First-principles data

orthorhombic Ag2 Fe1 Se4 Sn1 (No. 31), (110)-oriented surface, Sn-terminated, with Se beneath; r²SCAN+rVV10; energy of the lowest unoccupied surface state below the CBM: 0.12 eV; directionally averaged tensile surface stress: 0.6 N/m